Task: estimate the r2SCAN result for the (010) surface plane of Pb3S2Se [P2_1/m, monoclinic] (9.0 Å film).
Answer: extent of the slab's atomic coordinates along the surface normal 6.010 Å

Task: estimate the r2SCAN result for the (11-20) surface plane of Ba4N2HBr [R-3m, rhombohedral] (6.0 Å film).
Answer: extent of the slab's atomic coordinates along the surface normal 5.051 Å and shortest interatomic contact 2.328 Å

Q: What does HSE06 give for the (11-20) surface plane of Rb3HCl2 [P-3m1, trigonal] (9.0 Å film)?
A: The extent of the slab's atomic coordinates along the surface normal is 7.008 Å and the shortest interatomic contact is 2.824 Å.

Task: estimate the PBEsol result for the (001) surface plane of InHBr [C2/m, monoclinic] (17.9 Å film).
Answer: extent of the slab's atomic coordinates along the surface normal 15.93 Å and shortest interatomic contact 0.763 Å

Q: What does HSE06 give for the (11-20) surface plane of KHS [R3m, rhombohedral] (4.9 Å film)?
A: The extent of the slab's atomic coordinates along the surface normal is 3.798 Å and the shortest interatomic contact is 1.344 Å.

Q: What does PBEsol give for the (100) surface plane of iron aluminum boride Fe3Al2B2 [Cmmm, orthorhombic] (5.8 Å film) (remark: doubtful: the cells may differ in a second way, such as a distortion that only some of them made, so their differences needn't come from the stated change)?
A: The extent of the slab's atomic coordinates along the surface normal is 4.767 Å and the shortest interatomic contact is 1.726 Å.

Q: What does PBEsol give for the (100) surface plane of lanthanum manganese nitride La3Mn2N5 [Immm, orthorhombic] (5.4 Å film) (remark: not the ground state; doubtful: the cell's symmetry or starting geometry may have kept it from a lower structure)?
A: The extent of the slab's atomic coordinates along the surface normal is 3.665 Å.

Task: estimate the r2SCAN result for the (111) surface plane of A15 Cr (5.5 Å film).
Answer: extent of the slab's atomic coordinates along the surface normal 4.657 Å

Task: estimate the HSE06 result for the (010) surface plane of RbHS [P2_1/m, monoclinic] (20.2 Å film).
Answer: extent of the slab's atomic coordinates along the surface normal 19.14 Å and shortest interatomic contact 1.343 Å

Task: estimate the HSE06 result for the (10-11) surface of Ba2SeH2 [P-3m1] (13.9 Å film).
Answer: extent of the slab's atomic coordinates along the surface normal 12.93 Å and shortest interatomic contact 2.471 Å

Task: estimate the r2SCAN result for the (100) surface plane of CrRu3 intermetallic [Imm2, orthorhombic] (5.3 Å film) (remark: doubtful: a missing or small moment may come from starting with too little spin, or none).
Answer: extent of the slab's atomic coordinates along the surface normal 3.831 Å and shortest interatomic contact 2.297 Å

Q: What does r2SCAN give for the (11-20) surface plane of CoAg3Al3 intermetallic [R3m, rhombohedral] (5.7 Å film)?
A: The extent of the slab's atomic coordinates along the surface normal is 4.282 Å and the shortest interatomic contact is 2.267 Å.

Q: What does HSE06 give for the (11-20) surface plane of CaCdPH [P6_3mc, hexagonal] (10.5 Å film)?
A: The extent of the slab's atomic coordinates along the surface normal is 8.752 Å and the shortest interatomic contact is 1.825 Å.

Task: estimate the HSE06 result for the (101) surface plane of CsHS [I4/m, tetragonal] (12.0 Å film).
Answer: extent of the slab's atomic coordinates along the surface normal 9.404 Å and shortest interatomic contact 1.345 Å

Task: estimate the r2SCAN result for the (110) surface plane of B2 CsH (7.9 Å film).
Answer: extent of the slab's atomic coordinates along the surface normal 5.364 Å and shortest interatomic contact 3.209 Å

Task: estimate the HSE06 result for the (11-20) surface of Rb2LiRhH6 [P-3m1] (8.9 Å film).
Answer: extent of the slab's atomic coordinates along the surface normal 8.168 Å and shortest interatomic contact 1.638 Å

Q: What does HSE06 give for the (11-20) surface of Ca2NH [R-3m] (7.1 Å film)?
A: The extent of the slab's atomic coordinates along the surface normal is 5.117 Å and the shortest interatomic contact is 2.260 Å.

Q: What does r2SCAN give for the (010) surface plane of KHO [P2_1/c, monoclinic] (5.9 Å film)?
A: The extent of the slab's atomic coordinates along the surface normal is 5.471 Å and the shortest interatomic contact is 0.962 Å.

Q: What does r2SCAN give for the (010) surface plane of SrH2PbO2Br2 [Cm, monoclinic] (8.1 Å film)?
A: The extent of the slab's atomic coordinates along the surface normal is 8.300 Å and the shortest interatomic contact is 0.961 Å.

Task: estimate the HSE06 result for the (11-20) surface plane of Ba2NH [P-3m1, trigonal] (5.8 Å film).
Answer: extent of the slab's atomic coordinates along the surface normal 4.027 Å

Q: What does HSE06 give for the (11-20) surface plane of BaBePH [P3m1, trigonal] (13.9 Å film)?
A: The extent of the slab's atomic coordinates along the surface normal is 13.93 Å and the shortest interatomic contact is 1.436 Å.

Q: What does PBEsol give for the (010) surface of TlHClBr [Cm] (15.0 Å film)?
A: The extent of the slab's atomic coordinates along the surface normal is 13.08 Å and the shortest interatomic contact is 1.378 Å.

Task: estimate the r2SCAN result for the (100) surface of LuCoH3 [Cmcm] (5.3 Å film).
Answer: extent of the slab's atomic coordinates along the surface normal 3.953 Å and shortest interatomic contact 1.611 Å

Task: estimate the HSE06 result for the (11-20) surface of HNiOCl [P63mc] (8.3 Å film).
Answer: extent of the slab's atomic coordinates along the surface normal 7.450 Å and shortest interatomic contact 0.960 Å

Q: What does r2SCAN give for the (110) surface plane of K5H3F2 [C2/m, monoclinic] (14.6 Å film)?
A: The extent of the slab's atomic coordinates along the surface normal is 13.99 Å and the shortest interatomic contact is 2.399 Å.

Task: estimate the PBEsol result for the (100) surface plane of KH2N [P2_12_12, orthorhombic] (9.2 Å film).
Answer: extent of the slab's atomic coordinates along the surface normal 9.336 Å and shortest interatomic contact 1.034 Å

Q: What does PBEsol give for the (100) surface plane of lanthanum scandium aluminum oxide LaScAl2O6 [Imm2, orthorhombic] (7.9 Å film) (remark: doubtful: the cell's symmetry or starting geometry may have kept it from a lower structure)?
A: The extent of the slab's atomic coordinates along the surface normal is 7.332 Å.

Q: What does HSE06 give for the (11-20) surface plane of sodium magnesium copper fluoride NaMgCuF6 [P312, trigonal] (7.7 Å film)?
A: The extent of the slab's atomic coordinates along the surface normal is 6.946 Å.

Task: estimate the PBEsol result for the (100) surface of EuHBr [P4/nmm] (8.1 Å film).
Answer: extent of the slab's atomic coordinates along the surface normal 6.422 Å and shortest interatomic contact 2.328 Å

Task: estimate the HSE06 result for the (010) surface of CsAsH [C2/m] (5.6 Å film).
Answer: extent of the slab's atomic coordinates along the surface normal 3.921 Å and shortest interatomic contact 1.552 Å

Task: estimate the PBEsol result for the (001) surface plane of B1 CrN (4.1 Å film) (remark: not the ground state).
Answer: extent of the slab's atomic coordinates along the surface normal 2.124 Å

Q: What does PBEsol give for the (110) surface plane of In5As2Sb3 [C2/m, monoclinic] (7.8 Å film)?
A: The extent of the slab's atomic coordinates along the surface normal is 7.271 Å and the shortest interatomic contact is 2.601 Å.